{"compound": "Fe₂CoNi", "space_group": "P4/mmm", "method": "EAM (force field)", "cell volume per atom [Å^3/atom]": 11.4}
{"compound": "Ir₇Pt", "space_group": "Cmmm", "system": "+1.2% isotropic strain within the (010) plane", "method": "vdW-DF-C09", "cell volume per atom [Å^3/atom]": 14.5}
{"compound": "Mg2MoC2F", "space_group": "P-6m2", "method": "PET-MAD-S 1.6 (machine-learned potential)", "cell volume per atom [Å^3/atom]": 12.0}
{"compound": "ScGaO₃", "space_group": "R3c", "method": "DFT (PBEsol)", "cell volume per atom [Å^3/atom]": 10.6}